DFT results

| Compound | Space group | Functional | Remark | Energy of mixing ΔE$_{mix}$ (reference states: BaSrAg$_2$Sb$_2$ and BaSrAg$_2$As$_2$, both in space group P$\bar{3}$m1) [meV/atom] |
|---|---|---|---|---|
| BaSrAg$_2$SbAs | C2/m, no. 12 | OFR2 | doubtful: it includes the strain energy of another functional's geometry | 9.444 |